Relaxed structures from a DFT study of these cases:
- C on Ga's site with added H near the interface of Si3N4 on the polar faces of GaN
- C on Ga's site near the interface of Si3N4 on the polar faces of GaN

They can include metastable forms and reference structures, such as a clean host or a free molecule. Learned potentials proposed many of the starting structures, and made any amorphous part.

A periodic cell (CGa74H21N146Si50, charge -3), relaxed in r2SCAN:
292
Lattice="11.4786 0 0 -0.4415 11.4701 0 -0.2932 -0.2245 23.9293" pbc="T T T"
H 7.196 10.32 0.008
N 10.155 1.227 0.435
N 0.027 6.619 0.54
N 9.176 4.396 0.677
N 1.68 0.425 0.815
N 6.981 1.96 0.775
N 3.83 2.708 0.838
N 0.758 3.558 0.83
N 6.125 4.973 0.761
N 3.053 5.765 0.834
N 2.16 8.849 0.808
N 10.529 9.628 0.759
N 4.294 11.088 0.78
N 8.291 7.347 0.905
N 5.248 8.07 0.867
N 7.402 10.404 0.993
Ga 8.724 2.491 1.251
Ga 10.124 7.832 1.332
Ga 9.22 10.965 1.301
Ga 0.399 1.67 1.353
Ga 5.684 3.163 1.411
Ga 10.943 4.861 1.414
Ga 4.74 6.253 1.41
Ga 1.784 7.02 1.352
Ga 0.833 10.176 1.37
Ga 6.516 0.275 1.451
Ga 3.36 0.896 1.455
Ga 2.578 4.083 1.467
Ga 7.837 5.552 1.451
Ga 6.981 8.61 1.531
Ga 3.907 9.332 1.482
N 8.78 2.494 3.25
N 0.346 1.733 3.315
N 10.957 4.813 3.319
N 1.691 7.079 3.321
N 10.094 7.832 3.281
N 0.805 10.116 3.333
N 9.205 10.931 3.269
N 6.513 0.196 3.389
N 3.461 0.942 3.395
N 5.64 3.249 3.36
N 2.561 3.996 3.399
N 7.858 5.533 3.357
N 4.801 6.309 3.368
N 6.98 8.606 3.425
N 3.9 9.359 3.391
Ga 1.668 0.444 3.988
Ga 10.081 1.232 3.981
Ga 6.999 1.989 3.974
Ga 3.887 2.726 4.042
Ga 0.795 3.495 4.005
Ga 9.198 4.256 3.977
Ga 6.085 5.021 4.022
Ga 3.014 5.799 3.999
Ga -0.053 6.583 3.989
Ga 8.326 7.323 3.987
Ga 2.113 8.851 4.008
Ga 10.518 9.636 3.956
Ga 7.435 10.418 3.988
Ga 5.213 8.076 4.059
Ga 4.327 11.148 4.065
N 1.674 0.457 5.936
N 10.083 1.224 5.924
N 6.992 1.978 5.927
N 0.802 3.489 5.943
N 9.201 4.258 5.905
N 6.09 5.02 5.946
N 3.01 5.796 5.944
N -0.057 6.549 5.905
N 8.301 7.322 5.898
N 2.123 8.865 5.933
N 10.508 9.629 5.894
N 7.424 10.406 5.916
N 3.885 2.734 5.981
N 5.203 8.088 5.978
N 4.322 11.148 5.996
Ga 10.078 7.816 6.519
Ga 6.543 0.196 6.616
Ga 3.426 0.955 6.645
Ga 0.365 1.717 6.649
Ga 8.752 2.483 6.601
Ga 5.658 3.237 6.614
Ga 2.558 4.02 6.629
Ga 10.968 4.771 6.594
Ga 7.867 5.534 6.56
Ga 4.77 6.294 6.625
Ga 1.698 7.086 6.608
Ga 6.988 8.617 6.575
Ga 3.871 9.357 6.644
Ga 0.805 10.142 6.592
Ga 9.185 10.911 6.568
N 10.069 7.778 8.399
N 8.745 2.476 8.535
N 5.648 3.228 8.549
N 10.977 4.753 8.51
N 7.863 5.523 8.463
N 1.714 7.108 8.519
N 6.98 8.635 8.486
N 0.792 10.145 8.517
N 9.172 10.915 8.49
N 6.528 0.189 8.559
N 3.421 0.957 8.586
N 0.372 1.708 8.607
N 2.557 4.023 8.573
N 4.78 6.286 8.553
N 3.86 9.351 8.57
Ga 10.457 9.546 9.033
Ga 9.2 4.292 9.139
Ga 8.323 7.327 9.144
Ga 10.067 1.192 9.224
Ga 6.982 1.971 9.207
Ga 3.875 2.749 9.234
Ga 6.131 5.018 9.186
Ga 2.987 5.821 9.243
Ga -0.07 6.588 9.182
Ga 5.235 8.085 9.173
Ga 7.441 10.385 9.207
Ga 4.302 11.13 9.197
Ga 1.673 0.399 9.317
Ga 0.806 3.51 9.286
Ga 2.062 8.873 9.293
N 10.738 9.348 10.802
N 0.117 6.455 10.987
N 8.191 7.318 10.959
N 9.202 4.325 11.053
N 6.153 4.96 11.12
N 5.247 8.065 11.095
N 4.28 11.102 11.133
N 10.036 1.238 11.151
N 6.988 1.958 11.17
N 3.897 2.767 11.183
N 3.056 5.812 11.173
N 2.176 8.863 11.244
N 7.412 10.413 11.157
N 1.753 0.42 11.296
N 0.828 3.465 11.27
Ga 6.476 0.149 11.729
Ga 8.777 2.579 11.717
Ga 10.964 4.891 11.66
Ga 7.914 5.668 11.711
Ga 4.84 6.257 11.709
Ga 7.067 8.569 11.698
Ga 3.503 0.985 11.843
Ga 5.671 3.23 11.775
Ga 1.636 7.073 11.825
Ga 3.954 9.268 11.777
Ga 0.344 1.665 11.868
Ga 2.585 4.078 11.916
C 10.63 9.905 11.925
Ga 9.039 11.035 12.051
Ga 1.052 10.104 12.271
H 0.178 1.497 13.414
H 3.896 1.183 13.477
N 6.096 -0.002 13.569
N 8.917 2.975 13.585
N 10.802 5.227 13.599
N 8.108 5.823 13.636
N 5.05 6.099 13.618
N 7.017 8.319 13.616
N 10.05 7.937 13.717
N 2.961 4.27 13.814
N 1.437 7.16 13.776
N 4.12 8.648 13.791
N 5.573 3.152 13.863
H 0.008 4.587 14.011
N 8.966 0.068 14.052
H 6.548 3.383 14.087
Si 9.163 4.617 14.081
Si 8.502 7.49 14.098
N 1.803 9.862 14.142
Si -0.235 6.924 14.217
Si 5.56 7.603 14.201
H 4.313 9.59 14.159
H 0.438 2.674 14.446
Si 4.571 4.655 14.35
Si 5.513 1.334 14.543
Si 2.456 8.307 14.534
H 9.284 11.006 14.516
Si 6.917 11.214 14.678
Si 8.775 1.76 14.768
N 0.562 3.384 15.176
N 7.176 1.415 15.325
Si 2.183 3.9 15.272
Si 0.948 10.59 15.331
N 1.519 0.809 15.55
N 10.704 10.632 15.715
N 9.211 4.345 15.759
N 4.631 0.435 15.94
N 3.377 2.726 15.869
N 5.713 7.634 15.934
N 8.472 7.862 15.884
N 10.075 1.848 15.954
N -0.353 6.786 16.038
N 6.57 10.176 15.965
N 4.72 4.822 16.1
Si 10.616 3.47 16.175
N 2.828 8.001 16.245
Si -0.115 0.805 16.284
Si 3.021 1.168 16.308
N 1.969 5.232 16.428
H 9.075 5.15 16.354
Si 7.055 8.581 16.444
Si 9.826 7.582 16.875
Si 4.409 7.912 16.936
Si 5.255 10.852 16.936
H 6.394 2.021 17.042
Si 4.55 3.332 16.987
N 1.312 10.043 16.99
Si 0.512 5.758 17.15
Si 3.468 5.387 17.212
Si -0.351 10.199 17.334
N 11.079 4.201 17.63
Si 2.532 9.141 17.636
N 4.266 9.559 17.585
N 5.703 2.346 17.733
H 6.816 6.046 17.845
N -0.153 0.321 18.029
N 2.597 1.348 17.96
N 10.32 8.908 17.968
N 9.41 6.442 18.099
N 4.102 6.672 18.136
N 6.869 0.114 18.198
N 3.519 3.995 18.221
N 7.089 8.76 18.173
H 2.022 0.617 18.35
H 8.769 2.13 18.61
N 0.625 6.728 18.621
Si 7.941 5.994 18.79
Si 2.674 2.733 18.945
Si 7.378 10.347 18.892
Si 10.064 3.882 19.05
Si 5.937 1.267 19.153
N 9.627 2.2 19.154
N 8.353 4.425 19.338
Si 10.356 0.679 19.429
Si 10.574 6.507 19.373
N 2.129 8.825 19.38
N 8.981 10.659 19.533
Si 6.507 8.118 19.726
Si 10.12 9.284 19.655
Si 4.287 6.264 19.844
N 4.983 -0.063 19.968
N 1.289 3.019 19.969
Si 1.616 7.25 19.968
N 10.92 4.969 20.091
N 3.787 2.308 20.16
N 5.437 4.894 20.194
N 2.577 5.844 20.304
N 7.505 6.853 20.256
N 9.915 7.76 20.34
N 4.905 7.912 20.306
N 6.639 9.747 20.332
N 6.396 2.469 20.378
Si 7.113 4.037 20.434
N 2.146 0.304 20.528
Si 1.117 4.643 20.614
N -0.021 9.876 20.625
Si 1.724 10.048 20.602
Si 3.777 0.741 20.802
Si 4.897 3.359 20.766
Si 4.788 9.731 20.814
N 10.99 0.928 21.147
Si 1.132 1.589 21.055
H -0.379 10.697 21.129
Si 8.699 7.364 21.472
H 0.175 8.224 21.545
N 0.715 7.359 21.593
N 3.145 9.867 21.698
Si 7.266 10.087 21.923
N 8.364 0.279 22.153
N 7.365 4.293 22.176
N 0.771 4.819 22.326
N 8.21 8.738 22.326
N 4.519 3.631 22.425
N 9.544 6.017 22.369
N 5.536 10.146 22.418
H 7.569 0.809 22.53
N 4.081 0.935 22.481
Si 9.805 1.253 22.502
N 1.676 2.295 22.538
N 10.12 3.027 22.519
H 5.503 6.115 22.569
Si -0.165 6.227 22.655
Si 8.968 4.387 22.836
Si 5.788 4.715 22.944
Si 3.426 2.4 23.048
Si 0.38 3.343 23.042
Si 4.053 10.824 22.965
H 1.928 8.622 23.716
H 10.158 9.387 23.667
H 7.945 7.273 23.824
H 4.983 7.894 23.777

A periodic cell (CGa74H21N146Si50, charge -1), relaxed in r2SCAN:
292
Lattice="11.4786 0 0 -0.4415 11.4701 0 -0.2932 -0.2245 23.9293" pbc="T T T"
H 7.276 10.274 0.021
N 10.165 1.228 0.443
N 0.033 6.626 0.54
N 9.184 4.402 0.682
N 1.688 0.423 0.835
N 6.998 1.953 0.792
N 3.842 2.707 0.843
N 0.765 3.563 0.835
N 6.138 4.971 0.77
N 2.169 8.847 0.833
N 10.543 9.627 0.788
N 4.303 11.086 0.779
N 3.059 5.764 0.858
N 8.308 7.346 0.928
N 5.269 8.069 0.896
N 7.426 10.391 1.011
Ga 8.742 2.487 1.261
Ga 9.24 10.963 1.33
Ga 0.408 1.669 1.367
Ga 5.698 3.157 1.416
Ga 10.951 4.865 1.425
Ga 4.752 6.249 1.421
Ga 1.787 7.017 1.371
Ga 10.139 7.832 1.358
Ga 0.845 10.175 1.398
Ga 6.536 0.26 1.45
Ga 3.371 0.893 1.464
Ga 2.586 4.077 1.476
Ga 7.85 5.551 1.471
Ga 3.919 9.33 1.493
Ga 7.004 8.603 1.567
N 0.36 1.712 3.344
N 8.805 2.473 3.273
N 10.973 4.804 3.341
N 10.114 7.822 3.313
N 9.229 10.912 3.305
N 6.541 0.172 3.401
N 3.472 0.923 3.412
N 5.66 3.231 3.371
N 2.574 3.976 3.411
N 7.883 5.522 3.384
N 4.82 6.29 3.382
N 1.699 7.066 3.352
N 3.913 9.342 3.409
N 0.818 10.101 3.367
N 7.01 8.589 3.466
Ga 1.683 0.421 4.018
Ga 10.099 1.205 4.019
Ga 7.021 1.97 3.977
Ga 3.906 2.708 4.044
Ga 0.808 3.477 4.014
Ga 9.217 4.234 3.994
Ga 6.108 5.002 4.027
Ga 3.029 5.779 3.995
Ga -0.046 6.573 4.027
Ga 8.36 7.307 4.029
Ga 2.125 8.839 4.034
Ga 10.538 9.619 3.998
Ga 7.467 10.404 4.024
Ga 5.234 8.057 4.06
Ga 4.349 11.134 4.063
N 7.02 1.953 5.941
N 9.224 4.22 5.935
N 3.031 5.759 5.947
N 1.686 0.408 5.991
N 10.101 1.166 5.983
N 3.908 2.702 5.989
N 0.817 3.454 5.963
N 6.123 4.992 5.959
N -0.055 6.535 5.961
N 8.355 7.301 5.957
N 5.231 8.057 5.983
N 2.133 8.844 5.977
N 10.537 9.599 5.952
N 7.47 10.383 5.97
N 4.35 11.127 5.999
Ga 6.568 0.174 6.612
Ga 3.448 0.924 6.642
Ga 8.778 2.441 6.623
Ga 5.682 3.207 6.611
Ga 2.578 3.981 6.621
Ga 10.989 4.739 6.606
Ga 7.897 5.505 6.572
Ga 4.794 6.258 6.608
Ga 1.723 7.044 6.602
Ga 10.116 7.824 6.629
Ga 7.013 8.585 6.58
Ga 3.905 9.334 6.617
Ga 0.378 1.683 6.673
Ga 0.805 10.099 6.672
Ga 9.234 10.85 6.667
N 11.002 4.713 8.533
N 7.9 5.494 8.489
N 4.807 6.237 8.542
N 1.749 7.042 8.518
N 7.004 8.591 8.498
N 3.913 9.322 8.545
N 6.55 0.163 8.562
N 3.438 0.916 8.594
N 0.378 1.655 8.648
N 8.782 2.416 8.576
N 5.673 3.193 8.557
N 2.573 3.964 8.574
N 10.13 7.819 8.558
N 9.245 10.803 8.641
N 0.804 10.073 8.655
Ga 9.226 4.243 9.144
Ga 5.257 8.034 9.134
Ga 7.003 1.939 9.212
Ga 3.9 2.706 9.228
Ga 6.156 4.979 9.176
Ga 3.027 5.752 9.211
Ga -0.026 6.528 9.19
Ga 8.347 7.3 9.153
Ga 2.166 8.796 9.229
Ga 7.437 10.35 9.2
Ga 4.325 11.101 9.184
Ga 1.703 0.374 9.324
Ga 10.084 1.119 9.288
Ga 0.826 3.454 9.287
Ga 10.557 9.515 9.406
N 0.113 6.45 11.017
N 8.243 7.332 10.985
N 9.225 4.275 11.067
N 6.181 4.935 11.125
N 3.082 5.73 11.144
N 5.246 8.003 11.059
N 7.327 10.38 11.139
N 4.261 11.073 11.125
N 10.026 1.066 11.247
N 6.998 1.937 11.179
N 3.901 2.709 11.182
N 2.263 8.759 11.166
N 1.725 0.338 11.315
N 0.823 3.397 11.287
N 10.859 9.372 11.484
Ga 10.991 4.843 11.637
Ga 7.012 8.538 11.642
Ga 6.438 0.152 11.724
Ga 8.79 2.516 11.736
Ga 7.937 5.649 11.674
Ga 4.849 6.214 11.692
Ga 3.997 9.242 11.735
Ga 5.674 3.203 11.772
Ga 1.711 6.99 11.763
Ga 3.488 0.94 11.868
Ga 0.328 1.593 11.91
Ga 2.595 4.012 11.91
Ga 1.111 9.995 12.054
Ga 8.914 10.86 12.105
C 9.933 9.093 12.42
N 10.013 8.151 13.446
H 3.821 1.165 13.478
H 0.192 1.452 13.456
N 6.07 0.042 13.567
N 8.91 3.031 13.58
N 10.784 5.321 13.57
N 8.173 5.933 13.614
N 5.045 6.122 13.605
N 6.947 8.38 13.572
N 1.451 7.178 13.706
N 2.946 4.3 13.789
N 4.082 8.701 13.753
N 5.549 3.169 13.859
N 8.949 0.09 14.041
H 0.002 4.707 14.026
N 1.614 9.842 13.999
H 6.524 3.394 14.09
Si 9.161 4.673 14.074
Si -0.186 6.968 14.119
Si 8.388 7.584 14.061
H 4.3 9.645 14.112
Si 5.508 7.637 14.185
Si 4.549 4.679 14.343
H 0.407 2.722 14.396
Si 2.425 8.36 14.482
Si 5.497 1.373 14.554
H 9.258 11.063 14.567
Si 6.893 11.265 14.673
Si 8.761 1.808 14.76
N 0.526 3.448 15.11
Si 2.159 3.934 15.243
N 7.168 1.46 15.314
Si 0.902 10.638 15.259
N 1.502 0.847 15.516
N 9.193 4.397 15.74
N 10.669 10.679 15.674
N 8.493 7.99 15.786
N 4.607 0.472 15.924
N 10.065 1.89 15.932
N 3.344 2.764 15.852
N -0.403 6.904 15.914
N 5.707 7.676 15.907
N 6.544 10.223 15.945
Si 10.6 3.512 16.145
N 4.691 4.858 16.083
N 2.814 8.065 16.176
Si -0.128 0.848 16.27
Si 2.995 1.206 16.297
H 9.065 5.188 16.357
N 1.938 5.296 16.365
Si 7.037 8.644 16.419
Si 9.801 7.663 16.846
Si 4.386 7.95 16.904
N 1.293 10.066 16.903
Si 5.234 10.896 16.933
H 6.378 2.079 17.043
Si 4.516 3.371 16.979
Si 0.481 5.83 17.08
Si 3.426 5.423 17.187
Si -0.36 10.243 17.298
N 11.068 4.273 17.577
Si 2.509 9.187 17.6
N 4.244 9.593 17.553
N 5.668 2.385 17.72
H 6.8 6.077 17.809
N 2.57 1.384 17.942
N 10.298 8.962 17.93
N -0.154 0.356 17.998
N 9.387 6.491 18.029
N 4.057 6.717 18.096
N 7.099 8.796 18.139
N 6.846 0.152 18.177
N 3.469 4.035 18.193
H 2.021 0.646 18.354
N 0.595 6.798 18.539
H 8.75 2.177 18.638
Si 7.925 6.028 18.755
Si 2.656 2.764 18.941
Si 7.368 10.391 18.873
Si 10.064 3.927 19.021
Si 5.911 1.306 19.146
N 9.647 2.247 19.114
N 8.352 4.465 19.307
Si 10.558 6.553 19.322
N 2.1 8.871 19.334
Si 10.357 0.72 19.415
N 8.972 10.707 19.501
Si 10.102 9.327 19.635
Si 6.5 8.149 19.702
Si 4.267 6.298 19.814
N 4.971 -0.035 19.949
Si 1.589 7.29 19.92
N 1.275 3.05 19.963
N 10.924 5.023 20.044
N 3.793 2.334 20.133
N 5.417 4.927 20.165
N 7.497 6.88 20.221
N 2.546 5.883 20.256
N 9.891 7.793 20.292
N 4.894 7.944 20.262
N 6.635 9.776 20.306
N 6.397 2.508 20.357
Si 7.111 4.077 20.419
N 2.137 0.337 20.511
Si 1.108 4.679 20.602
N -0.035 9.91 20.595
Si 1.713 10.082 20.583
Si 3.77 0.766 20.795
Si 4.892 3.392 20.758
Si 4.776 9.758 20.795
N 10.983 0.955 21.132
Si 1.125 1.618 21.053
H -0.393 10.726 21.108
N 0.691 7.383 21.549
Si 8.692 7.385 21.452
H 0.148 8.245 21.513
N 3.134 9.889 21.672
Si 7.255 10.109 21.909
N 8.359 0.298 22.149
N 7.365 4.321 22.163
N 0.76 4.84 22.311
N 8.202 8.759 22.303
N 4.521 3.647 22.42
N 9.542 6.04 22.353
N 5.527 10.16 22.396
H 7.567 0.827 22.535
N 4.078 0.948 22.472
Si 9.803 1.267 22.505
N 1.678 2.315 22.535
N 10.122 3.043 22.52
H 5.498 6.125 22.579
Si -0.17 6.25 22.645
Si 8.968 4.405 22.836
Si 0.381 3.363 23.044
Si 5.792 4.726 22.953
Si 4.048 10.834 22.958
Si 3.43 2.413 23.052
H 1.928 8.623 23.74
H 10.181 9.39 23.696
H 7.962 7.263 23.846
H 5.016 7.896 23.805

A periodic cell (CGa74H22N146Si50, charge -2), relaxed in r2SCAN:
293
Lattice="11.4786 0 0 -0.4415 11.4701 0 -0.2932 -0.2245 23.9293" pbc="T T T"
H 7.208 10.318 0.011
N 10.155 1.227 0.437
N 0.027 6.621 0.541
N 9.177 4.397 0.68
N 1.681 0.426 0.82
N 6.983 1.961 0.779
N 3.832 2.708 0.84
N 0.758 3.559 0.833
N 6.125 4.974 0.764
N 3.054 5.766 0.84
N 2.161 8.85 0.815
N 10.531 9.629 0.765
N 4.296 11.087 0.78
N 8.293 7.348 0.911
N 5.25 8.07 0.874
N 7.404 10.403 0.997
Ga 8.725 2.493 1.254
Ga 10.125 7.833 1.338
Ga 9.222 10.965 1.307
Ga 0.399 1.671 1.356
Ga 5.685 3.164 1.414
Ga 10.944 4.863 1.418
Ga 4.741 6.255 1.416
Ga 1.784 7.021 1.356
Ga 0.835 10.177 1.375
Ga 6.519 0.275 1.452
Ga 3.363 0.896 1.456
Ga 2.579 4.083 1.47
Ga 7.838 5.553 1.456
Ga 6.984 8.61 1.537
Ga 3.909 9.332 1.487
N 0.348 1.736 3.319
N 8.781 2.499 3.256
N 10.958 4.817 3.325
N 1.691 7.081 3.327
N 10.095 7.834 3.288
N 0.806 10.117 3.34
N 9.207 10.933 3.276
N 6.516 0.197 3.392
N 3.464 0.944 3.397
N 5.642 3.253 3.365
N 2.561 3.999 3.404
N 7.861 5.536 3.363
N 4.802 6.312 3.376
N 6.982 8.607 3.433
N 3.901 9.36 3.397
Ga 1.67 0.447 3.986
Ga 10.082 1.235 3.982
Ga 7 1.991 3.973
Ga 3.889 2.729 4.041
Ga 0.795 3.499 4.007
Ga 9.2 4.261 3.983
Ga 6.088 5.024 4.026
Ga 3.014 5.802 4
Ga -0.052 6.587 3.995
Ga 8.328 7.326 3.993
Ga 2.114 8.852 4.012
Ga 10.519 9.638 3.961
Ga 7.437 10.419 3.992
Ga 5.216 8.079 4.063
Ga 4.329 11.15 4.065
N 1.676 0.461 5.939
N 10.083 1.229 5.928
N 6.994 1.982 5.93
N 0.801 3.497 5.949
N 9.204 4.267 5.918
N -0.058 6.555 5.916
N 8.305 7.327 5.908
N 2.124 8.866 5.942
N 10.51 9.632 5.904
N 7.426 10.408 5.925
N 3.888 2.738 5.982
N 6.095 5.025 5.954
N 3.009 5.802 5.95
N 5.209 8.093 5.986
N 4.325 11.152 5.999
Ga 10.079 7.821 6.529
Ga 6.545 0.2 6.612
Ga 3.428 0.959 6.639
Ga 0.366 1.721 6.642
Ga 8.754 2.489 6.598
Ga 5.66 3.24 6.609
Ga 2.561 4.023 6.623
Ga 10.971 4.779 6.602
Ga 7.87 5.543 6.569
Ga 4.771 6.298 6.621
Ga 1.696 7.089 6.615
Ga 6.993 8.619 6.583
Ga 3.873 9.362 6.64
Ga 0.807 10.147 6.59
Ga 9.186 10.916 6.566
N 10.072 7.789 8.417
N 8.747 2.485 8.537
N 5.651 3.234 8.549
N 10.982 4.768 8.528
N 7.866 5.54 8.481
N 1.707 7.11 8.537
N 6.987 8.634 8.504
N 0.796 10.152 8.52
N 9.173 10.922 8.494
N 6.531 0.194 8.561
N 3.425 0.963 8.585
N 0.375 1.713 8.606
N 2.561 4.026 8.571
N 4.78 6.291 8.554
N 3.862 9.356 8.571
Ga 10.462 9.561 9.025
Ga 9.201 4.298 9.138
Ga 10.068 1.202 9.215
Ga 6.984 1.977 9.202
Ga 3.879 2.754 9.226
Ga 6.128 5.022 9.177
Ga 2.991 5.822 9.231
Ga -0.073 6.601 9.205
Ga 8.332 7.337 9.17
Ga 5.233 8.09 9.164
Ga 7.443 10.393 9.204
Ga 4.304 11.137 9.189
Ga 1.678 0.409 9.308
Ga 0.811 3.51 9.273
Ga 2.068 8.881 9.287
N 10.748 9.392 10.806
N 0.054 6.518 11.041
N 8.249 7.341 11.009
N 10.037 1.256 11.144
N 9.2 4.335 11.059
N 6.149 4.972 11.117
N 5.25 8.065 11.092
N 4.281 11.108 11.13
N 6.987 1.965 11.169
N 3.901 2.778 11.181
N 3.044 5.816 11.167
N 2.177 8.869 11.246
N 7.413 10.419 11.162
N 1.762 0.439 11.294
N 0.829 3.48 11.262
Ga 10.972 4.887 11.644
Ga 6.474 0.158 11.726
Ga 8.773 2.585 11.709
Ga 7.9 5.663 11.697
Ga 4.829 6.261 11.705
Ga 7.055 8.576 11.686
Ga 3.513 0.998 11.834
Ga 5.673 3.237 11.775
Ga 1.645 7.076 11.809
Ga 3.958 9.277 11.768
Ga 0.345 1.677 11.863
Ga 2.587 4.077 11.915
C 10.644 9.972 11.918
Ga 9.029 11.071 12.047
Ga 1.075 10.134 12.263
H 10.108 7.781 12.615
H 0.179 1.505 13.407
H 3.911 1.195 13.482
N 6.089 -0.006 13.565
N 8.923 2.963 13.58
N 10.81 5.203 13.607
N 8.096 5.792 13.646
N 5.035 6.099 13.615
N 10.033 7.832 13.64
N 7.001 8.3 13.609
N 2.949 4.27 13.811
N 1.44 7.159 13.776
N 4.117 8.653 13.789
N 5.567 3.157 13.858
N 8.96 0.068 14.048
H -0.002 4.53 14.003
H 6.539 3.385 14.094
Si 9.159 4.589 14.085
Si 8.415 7.433 14.12
N 1.796 9.856 14.137
Si 5.535 7.599 14.203
H 4.314 9.597 14.153
Si 4.561 4.651 14.349
Si -0.172 6.833 14.261
Si 5.49 1.332 14.533
H 0.441 2.649 14.456
Si 2.463 8.315 14.539
H 9.278 11.011 14.516
Si 6.908 11.227 14.675
Si 8.77 1.757 14.77
N 0.558 3.373 15.175
N 7.167 1.421 15.316
Si 2.179 3.891 15.272
Si 0.952 10.587 15.332
N 1.514 0.804 15.548
N 10.706 10.614 15.711
N 9.211 4.331 15.761
N 8.5 7.883 15.847
N 4.625 0.428 15.936
N 3.374 2.721 15.863
N 5.725 7.63 15.931
N 10.072 1.835 15.953
N -0.372 6.793 16.025
N 6.57 10.178 15.955
N 4.709 4.822 16.095
Si 10.616 3.453 16.182
N 2.836 7.997 16.239
Si -0.119 0.791 16.284
Si 3.017 1.164 16.31
H 9.063 5.125 16.367
N 1.956 5.235 16.417
Si 7.059 8.592 16.435
Si 9.818 7.589 16.896
Si 4.416 7.906 16.938
Si 5.255 10.853 16.936
H 6.389 2.023 17.04
Si 4.543 3.332 16.987
N 1.317 10.033 16.985
Si 3.457 5.386 17.208
Si 0.505 5.748 17.157
Si -0.345 10.193 17.337
N 11.074 4.205 17.626
Si 2.538 9.137 17.64
N 4.272 9.552 17.581
N 5.696 2.344 17.729
H 6.816 6.037 17.839
N -0.152 0.313 18.024
N 2.589 1.348 17.957
N 10.316 8.907 17.966
N 9.403 6.437 18.092
N 4.098 6.668 18.131
N 6.866 0.112 18.191
N 3.505 3.994 18.212
N 7.108 8.757 18.16
H 2.024 0.614 18.356
H 8.764 2.127 18.625
N 0.616 6.734 18.607
Si 7.934 5.985 18.792
Si 2.671 2.731 18.947
Si 7.38 10.348 18.888
N 9.635 2.197 19.146
Si 10.064 3.878 19.056
Si 5.931 1.265 19.152
N 8.355 4.419 19.338
Si 10.36 0.677 19.432
Si 10.571 6.504 19.375
N 2.127 8.821 19.376
N 8.982 10.659 19.528
Si 6.508 8.116 19.721
Si 10.116 9.284 19.661
Si 4.287 6.26 19.842
N 4.98 -0.067 19.961
N 1.287 3.017 19.97
Si 1.612 7.248 19.964
N 10.924 4.969 20.086
N 3.793 2.304 20.152
N 5.436 4.889 20.186
N 2.572 5.841 20.294
N 7.503 6.849 20.251
N 9.908 7.757 20.333
N 4.906 7.91 20.294
N 6.639 9.744 20.323
N 6.398 2.465 20.376
Si 7.114 4.031 20.438
N 2.145 0.303 20.525
Si 1.12 4.64 20.619
N -0.022 9.874 20.62
Si 1.725 10.047 20.603
Si 3.777 0.738 20.802
Si 4.897 3.356 20.767
Si 4.786 9.729 20.811
N 10.991 0.924 21.147
Si 1.131 1.586 21.059
H -0.379 10.695 21.126
Si 8.696 7.359 21.474
H 0.172 8.221 21.539
N 0.709 7.355 21.582
N 3.145 9.865 21.694
Si 7.264 10.086 21.919
N 8.363 0.277 22.149
N 7.364 4.291 22.177
N 0.77 4.818 22.327
N 8.207 8.736 22.32
N 4.519 3.629 22.424
N 9.544 6.014 22.367
N 5.536 10.144 22.411
H 7.566 0.81 22.518
N 4.081 0.933 22.479
Si 9.803 1.251 22.506
N 1.676 2.294 22.54
N 10.12 3.026 22.519
H 5.501 6.112 22.567
Si -0.166 6.225 22.657
Si 8.967 4.385 22.839
Si 5.787 4.714 22.948
Si 0.379 3.341 23.045
Si 4.054 10.822 22.965
Si 3.427 2.398 23.051
H 1.929 8.624 23.722
H 10.163 9.389 23.674
H 7.946 7.272 23.829
H 4.985 7.893 23.784
